Compound  Space group  Case  Functional  Remark  Result
TaCo$_{2}$Si$_{2}$  I4/mmm  -  DFT-HSE06  doubtful: the average over energy may be far from the value at the Fermi level itself, and can even change the other way  density of states within about 0.2 eV of the Fermi level 0.306 states/eV per atom
Ba4Hf3O10  I4/mmm  -  MGGAC  -  computed band gap 4.36 eV
silver hexafluorotantalate (AgTaF$_{6}$)  P4$_{2}$/mcm  -  PET-MAD-S 1.6 (machine-learned potential)  -  elastic constant C11 52.48 GPa; elastic constant C12 40.21 GPa; elastic constant C13 30.78 GPa; elastic constant C33 51.10 GPa; elastic constant C44 -3.64 GPa
V$_{4}$Ta$_{3}$Hf  P4/mmm  -  DFT-PBEsol  -  formation energy 0.08 eV per atom
Sb$_{3}$Te$_{4}$  P6$_{3}$/m  on the lattice of Sb3Se4  PBEsol+D4+SOC  -  computed band gap 0.00 eV
Pt$_{3}$Pd$_{5}$W$_{4}$  C2  -  PET-OMat-S (machine-learned potential)  -  volume 15.3 Å³ per atom
Na2BePbP2  P3m1  -  DFT (LDA)  -  formation energy -0.30 eV per atom
VTi$_{3}$B$_{4}$  Cm  +1.5% uniaxial strain along [100], other dimensions held  optB88-vdW  -  density of states within about 0.2 eV of the Fermi level 0.499 states/eV per atom
C12H16CdN2S8  C2/m  -0.8% biaxial strain in the (010) plane  r²SCAN+rVV10  doubtful  hole mass (harmonic mean over directions) 2.850 m_e
AlCoTi$_{2}$  I4/mmm  -  EAM (force field)  doubtful: it relaxed to a cell whose proportions differ from the given one's by over 8%  bulk modulus 113 GPa
RbTiBr3  P63/mmc  -0.8% biaxial strain in the (11-20) plane  DFT (LDA)  doubtful  spin polarisation near the Fermi level 71.37 %
Ta$_{2}$TiW$_{2}$C$_{5}$  R3m  on the lattice of Cr2TiTa2C5  DFT-PBEsol  doubtful  density of states within about 0.2 eV of the Fermi level 0.351 states/eV per atom
FeMn$_{2}$Cr  Fm-3m  -  DFT-PBEsol  doubtful; without LO-TO splitting  highest zone-center phonon 276 cm⁻¹
Al$_{3}$Ti$_{5}$  Cmmm  -  PET-OMAD-S (machine-learned potential)  -  formation energy -0.31 eV per atom
Fe$_{2}$Sr$_{2}$NaN$_{3}$  C2/c  -3% uniaxial strain along [100]  DFT-HSE06  -  computed smallest direct gap 1.795 eV; largest spin moment on one atom 3.058 μB
ordered Na$_{0.75}$Li$_{0.25}$O  Amm2  -  DFT-HSE06  -  computed band gap 4.24 eV
NiCoMn$_{5}$  R3m  -  PET-OMAD-S (machine-learned potential)  -  volume 10.3 Å³ per atom
Al$_{7}$P$_{6}$Sb  Cm  -  DFT-PBEsol  -  hole mass (harmonic mean over directions) 0.344 m_e
scandium niobate (ScNbO$_{4}$)  I4$_{1}$/amd  -  HLE17  -  electron effective mass 1.12 electron masses
ordered MoSe$_{0.25}$Te$_{1.75}$  P3m1  -  rev-vdW-DF2  doubtful: two programs disagree under rev-vdW-DF2  electron effective mass 0.83 electron masses
Rb4AuI2Cl  Cmmm  -  PET-OMat-S (machine-learned potential)  -  volume 47.7 Å³ per atom
CsScSe$_{2}$O$_{8}$  P-3m1  -  SCAN  doubtful: it includes the strain energy of another functional's geometry  formation energy -1.70 eV per atom
La$_{8}$Sb$_{3}$As$_{2}$S$_{3}$  C2/m  -  DFT-r2SCAN  -  lattice constant a 15.25 Å; lattice constant b 8.832 Å; lattice constant c 8.819 Å; density 5.881 g/cm³; mean distance to the nearest neighbour 3.092 Å; β of the conventional cell 125.0 °
In3GaTe2Se2  R3m  -2.4% biaxial strain in the (0001) plane  r²SCAN+D3(BJ)  -  volume 30.3 Å³ per atom